First-principles data

Task: estimate the rev-vdW-DF2//r2SCAN+rVV10 result for the reaction C2H5O* → C2H4O + H* at a full inhibitor layer of ethanol (bound by EtOH → C2H5O* + ½ H2; 5.9 per nm²) on pristine Mo(110) (surface cell area 1.54 nm²) (remark: r2SCAN+rVV10 missed its lab check on layers' densities and losses; the initial surface has a lower form).
Answer: barrier height 0.57 eV, E$_{rxn}$, adsorbed final state -0.14 eV and reaction energy with products at infinite separation 1.31 eV

Q: What does transition-state theory on r2SCAN+rVV10 give for the reaction Ru(tmm)(CO)3 → Ru(tmm)(CO)2* + CO (Ru(tmm)(CO)3 = tricarbonyl(trimethylenemethane)ruthenium) at a full inhibitor layer of aniline (bound by aniline → aniline*; 0.9 per nm²) on amorphous Al2O3 with 7.2 F per nm² (1.11 nm² cell, gas at 10 Pa) (remark: not checked against measurements; an unconfirmed saddle; one patch of a glass that a learned potential made; the slab has a lower form; with estimated vibrations)?
A: The log10(r$_{net}$ / s⁻¹) per site at 150 °C, competing reactions neglected is -14.9, the log10(r$_{net}$ / s⁻¹) per site at 250 °C, competing reactions neglected is -12.2 and the log10(r$_{net}$ / s⁻¹) per site at 350 °C, competing reactions neglected is -10.4.

Q: What does transition-state theory on optB88-vdW//r2SCAN+rVV10 give for H2 adsorbed on hydroxylated monoclinic ZrO2(-111), with 4.5 bridging OH per nm², carrying the product of Ru(chd)(CO)3 → Ru(chd)(CO)2* + CO (at a gas pressure of 10 Pa, in a 1.33 nm² simulation cell) (remark: not checked against measurements)?
A: The log10 of the equilibrium fractional coverage by the intact molecule at 250 °C, ignoring reactions is -7.6.

Q: What does r2SCAN+rVV10 give for the reaction O-H* + HfCp(NMe2)3 → O-Hf(NMe2)3* + CpH (HfCp(NMe2)3 = (cyclopentadienyl)tris(dimethylamido)hafnium) on OH/4H-SiC(0001) (one OH on every first-layer Si) (surface cell area 0.98 nm²) (remark: this method missed its lab check on barriers; on the hexagonally stacked one of this polytype's two terraces; the saddle may be that of another motion)?
A: The E$_a$ from the adsorbed state is 1.96 eV and the E$_{TS}$ relative to the separated reactants is 1.19 eV.

Q: What does transition-state theory on rev-vdW-DF2//r2SCAN+rVV10 give for the reaction MoO2Cl2 → MoO2Cl* + Cl* on a-HfO$_2$ surface covered with fluorine at 6.7 atoms/nm² (at a gas pressure of 10 Pa, in a 1.19 nm² simulation cell) (remark: this method missed its lab check on sticking probabilities; includes a rearrangement of the surface; one patch of a glass that a learned potential made; the product can fall back, so it assumes a further step that takes 1 s; the slab has a lower form; with estimated vibrations)?
A: The log10(r$_{net}$ / s⁻¹) per site at 150 °C, competing reactions neglected is -4.0, the log10(r$_{net}$ / s⁻¹) per site at 250 °C, competing reactions neglected is -3.6, the log10(r$_{net}$ / s⁻¹) per site at 350 °C, competing reactions neglected is -4.6 and the log10(r$_{net}$ / s⁻¹) per site at 450 °C, competing reactions neglected is -5.7.

Task: estimate the transition-state theory on HSE06-D3(BJ)//r2SCAN+rVV10 result for the reaction [C4H10O3P]* + Ru(tmm)(CO)3 → [C4H10O3P]Ru(tmm)(CO)2* + CO (Ru(tmm)(CO)3 = tricarbonyl(trimethylenemethane)ruthenium) at a full inhibitor layer of butylphosphonic acid (bound by BuPO3H2 → PC4H10O3* + H*; 2.8 per nm²) on wurtzite CoO(0001) with 5.7 bridging OH per nm² (a model of native cobalt oxide) (at a gas pressure of 10 Pa, in a 1.40 nm² simulation cell) (remark: not checked against measurements; an unconfirmed saddle; with estimated vibrations).
Answer: Arrhenius activation energy for reaction from the adsorbed state (250 °C) 1.87 eV, log10 of the forward rate constant from the adsorbed state (s⁻¹) at 250 °C -5.0, lg(k$_{rev}$/s⁻¹), T = 250 °C 9.1 and log10 of the reaction probability at 250 °C -17.7

Task: estimate the optB88-vdW//r2SCAN+rVV10 result for tricarbonyl(trimethylenemethane)ruthenium adsorbed on Si(100)-(2×1), with one Cl on each dimer atom (1.18 nm² cell) (remark: not checked against measurements).
Answer: molecular ΔE$_{ads}$ (negative for binding) -0.48 eV

Q: What does optB88-vdW//r2SCAN+rVV10 give for tetrakis(dimethylamido)hafnium adsorbed on a full inhibitor layer of bis(dimethylamino)dimethylsilane (bound by SiMe2(NMe2)2 + H* → SiC4H12N* + C2H7N; 2.0 per nm²) on native oxide of molybdenum, modeled as amorphous MoO$_3$ with 4.1 OH per nm² (surface cell area 1.46 nm²) (remark: not checked against measurements; includes a rearrangement of the surface; one patch of a glass that a learned potential made)?
A: The molecular ΔE$_{ads}$ (negative for binding) is -1.46 eV.

Q: What does transition-state theory on optB88-vdW//r2SCAN+rVV10 give for the reaction LaCp3 → C15H14La* + H* (by C-H scission, on the surface's metal atoms; LaCp3 = tris(cyclopentadienyl)lanthanum) on clean TiN (100) facet (at a gas pressure of 10 Pa, in a 1.16 nm² simulation cell) (remark: r2SCAN+rVV10 missed its lab check on sticking probabilities)?
A: The Arrhenius activation energy for reaction from the adsorbed state (250 °C) is 1.02 eV, the log10 of the forward rate constant from the adsorbed state (s⁻¹) at 250 °C is 3.8, the lg(k$_{rev}$/s⁻¹), T = 250 °C is 2.4 and the log10 of the reaction probability at 250 °C is -3.2.

Task: estimate the r2SCAN+rVV10 result for the reaction ZrCl4 → ZrCl3* + Cl* at a full inhibitor layer of butanethiol (bound by BuSH → C4H9S* + ½ H2; 6.1 per nm²) on bare W(110) (1.48 nm² cell) (remark: not checked against measurements; the top may be a constrained point on the way into the layer).
Answer: E$_{TS}$ relative to the separated reactants 3.16 eV

Q: What does r2SCAN+rVV10 give for H2 adsorbed on methylated amorphous SiO2 (a model of SiOCH), with 2.8 Si-CH3 and 1.4 OH per nm², carrying the product of O-H* + Mo(NMe2)4 → O-Mo(NMe2)3* + HNMe2 (surface cell area 1.45 nm²) (remark: a bond of the adsorbed molecule is much longer than in the gas; one patch of a glass that a learned potential made; the slab may have a lower form)?
A: The Δμ per cell on adsorption (positive for positive end outward) is -0.04 e Å, the zero-point vibrational energy correction to E$_{ads}$ is 0.19 eV and the entropy of adsorption in the harmonic approximation at 250 °C and 1 bar is -133 J/(mol K).

Task: estimate the transition-state theory on rev-vdW-DF2//r2SCAN+rVV10 result for the reaction Mo(NMe2)3* + H2 → MoH(NMe2)2* + HNMe2 on OH-terminated a-TiO$_2$ (4.1 groups/nm²) following O–H* + Mo[N(CH3)2]4(g) → O–Mo[N(CH3)2]3* + HN(CH3)2(g) (at a gas pressure of 10 Pa, in a 1.46 nm² simulation cell) (remark: not checked against measurements; a lower path may exist; its electronic state is in doubt; one patch of a glass that a learned potential made; the precursor's own reaction is doubtful; the product can fall back, so it assumes a further step that takes 1 s).
Answer: log10(r$_{net}$ / s⁻¹) per site at 150 °C, competing reactions neglected -12.3, log10(r$_{net}$ / s⁻¹) per site at 250 °C, competing reactions neglected -8.7, log10(r$_{net}$ / s⁻¹) per site at 350 °C, competing reactions neglected -6.3 and log10(r$_{net}$ / s⁻¹) per site at 450 °C, competing reactions neglected -4.5

Task: estimate the transition-state theory on r2SCAN+rVV10 result for the reaction O-H* + Ru(cymene)(chd) → O-Ru(cymene)(chd·H)* (Ru(cymene)(chd) = (1,3-cyclohexadiene)(p-cymene)ruthenium) on amorphous Ta$_2$O$_5$ surface with an OH density of 4.7 nm⁻² (at a gas pressure of 10 Pa, in a 1.27 nm² simulation cell) (remark: this method missed its lab check on sticking probabilities; a lower path may exist; one patch of a glass that a learned potential made; the slab has a lower form).
Answer: Arrhenius activation energy for reaction from the adsorbed state (250 °C) 0.86 eV, log10 of the first-order pre-exponential factor for reaction of the adsorbed species in s⁻¹ at 250 °C 12.0, log10 of the forward rate constant from the adsorbed state (s⁻¹) at 250 °C 3.7 and log10(forward TOF / s⁻¹) at 250 °C, without the back reaction 2.0

Q: What does transition-state theory on rev-vdW-DF2//r2SCAN+rVV10 give for the reaction O-H* + Hf(NMe2)4 → O-Hf(NMe2)3* + HNMe2 (Hf(NMe2)4 = tetrakis(dimethylamido)hafnium) at a full inhibitor layer of bis(dimethylamino)dimethylsilane (bound by SiMe2(NMe2)2 + H* → SiC4H12N* + C2H7N; 1.9 per nm²) on disordered RuO$_2$ adlayer on Ru(0001) with surface OH coverage of 3.8 per nm² (model of native RuOx on Ru) (at a gas pressure of 10 Pa, in a 1.57 nm² simulation cell) (remark: not checked against measurements; from a constrained structure, not a true saddle; its electronic state is in doubt; one patch of a glass that a learned potential made; the top may be a constrained point on the way into the layer; with estimated vibrations)?
A: The Arrhenius activation energy for reaction from the adsorbed state (250 °C) is 0.97 eV, the log10 of the forward rate constant from the adsorbed state (s⁻¹) at 250 °C is 3.7, the lg(k$_{rev}$/s⁻¹), T = 250 °C is 3.9 and the log10 of the reaction probability at 250 °C is -12.8.

Task: estimate the optB88-vdW//r2SCAN+rVV10 result for the reaction Ru(EtCp)(dmpd) → Ru(EtCp)* + dmpd* (Ru(EtCp)(dmpd) = (2,4-dimethylpentadienyl)(ethylcyclopentadienyl)ruthenium) on pristine Pt(111) (surface cell area 1.07 nm²) (remark: not checked against measurements; its electronic state is in doubt).
Answer: ΔE, separated reactants → adsorbed products -2.82 eV

Q: What does rev-vdW-DF2//r2SCAN+rVV10 give for the reaction [C4H6O2]H* + RuO4 → [C4H6O2]ORuO2(OH)* at a full inhibitor layer of butanoic acid (bound by nPrCOOH → C4H7O2* + ½ H2; 6.3 per nm²) on pristine Ru(0001) (surface cell area 1.57 nm²) (remark: not checked against measurements; an unconfirmed saddle; the adsorbed precursor is ionized, so this holds only at about one per cell)?
A: The E$_a$ from the adsorbed state is 1.35 eV.